Calculated properties

| crystal | space group | functional | shear modulus [GPa] | Young's modulus [GPa] |
|---|---|---|---|---|
| Sc₂TiC₃ | P3̄m1, no. 164 | r2SCAN | 108 | 272 |
| CsBiO₂ | C2/c, no. 15 | r2SCAN+rVV10 | 14 | 35 |
| Co4PtGa5 | R-3m | r2SCAN | 72 | 191 |
| Ti2SiN | P63/mmc | r2SCAN | 123 | 305 |
| Mg₃CdS₄ | P4̄3m, no. 215 | r2SCAN | 20 | 54 |
| RbSbSiO₅ | Pna2₁, no. 33 | r2SCAN | 63 | 156 |
| Ca₃LaO₄ | I4₁32, no. 214 | r2SCAN | 69 | 172 |
| CaPtO₃ | R3̄, no. 148 | r2SCAN | 51 | 137 |